{"compound": "CrPd3Pt4", "space_group": "I4/mmm", "method": "r2SCAN", "shear modulus [GPa]": 72.6, "Young's modulus [GPa]": 196, "Poisson ratio": 0.35, "density [g/cm³]": 16, "hydrostatic bulk modulus [GPa]": 219, "universal anisotropy index": 0.55}